Compound & System & Functional & Remark & Zero-phonon line energy E_ZPL for capture of a hole by the defect with charge 0 [eV] & Lattice reorganization energy λ (h⁺ capture, initial q = 0) [eV] & ⟨ħω⟩ (h⁺ capture, initial q = 0) [meV] & Huang–Rhys factor (lower bound) for hole capture in the 0 charge state & Classical barrier for nonradiative hole capture in charge state 0 [eV] & Luminescence band maximum for radiative capture of a hole by the defect with charge 0 [eV] \\
\hline
β-SiC & interstitial nitrogen atom & DD-RSH-CAM & a lower state may be missing; this method missed its lab check on levels & 1.29 & 0.45 & 118 & 3.8 & 0.40 & 0.84 \\